{"compound": "amorphous In-Zn oxide (In:Zn = 1:2)", "system": "O atom (bonded to 1 In and 3 Zn; 2.94 Å from the defect) at an O vacancy holding one H (charge +1; as H on metal; the missing O was bonded to 3 In and 1 Zn; nearest metals Zn at 2.1 Å, In at 2.1 Å, In at 2.6 Å, In at 3.1 Å and In at 3.2 Å)", "method": "DFT (r2SCAN)", "remark": "such values missed their lab check; a learned potential made the glass", "¹⁷O quadrupole coupling constant (C_Q) [MHz]": 1.00, "electric field gradient asymmetry parameter": 0.89}